Simulation summary

## AuS3Se2Y6 in C2/m
r2SCAN meta-GGA results
yttrium 4d density of states at the Fermi energy per eV per yttrium atom: 0.56
gold 5d density of states at the Fermi energy per eV per gold atom: 0.050
selenium 4p density of states at the Fermi energy per eV per selenium atom: 0.059
sulfur 3p density of states at the Fermi energy per eV per sulfur atom: 0.073